Computed values

## HfN (space group Fm-3m), Mn migration by the vacancy mechanism, on N's site, paired with a vacancy of N
PBEsol on r²SCAN geometries results
remark: not checked against measurements; activation energies built on it missed their lab check
migration barrier (in all three dimensions): 2.42 eV
top of the highest hop in which the guest moves (above the lowest guest-vacancy pair): 1.64 eV

## vacant Mo site on the (321) facet of bcc Mo, unreconstructed surface
GGA-PBEsol results
remark: the same calculation in r2SCAN missed its lab check on pure metals' adatoms; a lower path may exist
migration barrier (across [-111]): 2.63 eV
activation energy of diffusion, formation plus migration (across [-111]): 3.19 eV

## diffusion of the Al interstitial or interstitialcy along the Σ19 (331)[1-10] symmetric tilt grain boundary in diamond-cubic Si, charge state of the defect: +1
DD-PBE0 results
remark: not checked against measurements; no finite-size charge correction
migration barrier (along [1-10]): 0.68 eV
migration barrier (along [11-6]): 1.85 eV

## polar orthorhombic HfO2 (space group Pca21), Ti–vacancy pair moving on the Hf sublattice, path: the lowest for long-range travel along one line, charge -4
HSE results
remark: not checked against measurements
migration barrier: 2.54 eV

## orthorhombic TiAl2 (space group Cmmm), V_Ti center, in the setting with a < b
r²SCAN results
remark: this method missed its lab check on diffusion in compounds; a lower path may exist; uses lower magnetic states in which it wasn't relaxed
migration barrier (along c): 3.44 eV
activation energy of diffusion, formation plus migration (along c, stoichiometric crystal at 300 °C): 4.85 eV
migration barrier counted from the lowest metastable state on its path (along c): 2.45 eV

## tetragonal TaTiN2 (space group I41/amd), W_i diffusion, alloy with ordered site occupancies
HSE06 on r²SCAN geometries results
remark: not checked against measurements; a hybrid on so coarse a k-mesh is unreliable in a metal
migration barrier (along [100]): 1.85 eV

## Zr adatom on Al-terminated D023 Al3Zr(110), bulk-truncated surface, most stable termination
RPBE results
remark: the same calculation in r2SCAN missed its lab check on pure metals' adatoms; its lowest form is Zr on Al's site plus Al adatom
migration barrier (along [-110]): 1.07 eV
activation energy of diffusion, formation plus migration (along [-110], stoichiometric crystal at 300 °C): 2.45 eV
migration barrier counted from the lowest metastable state on its path (along [-110]): 0.93 eV

## hexagonal close-packed Ru, Ru vacancy (V_Ru) diffusion, path: a nearest-neighbour hop in the basal plane
RPBE results
migration barrier: 2.18 eV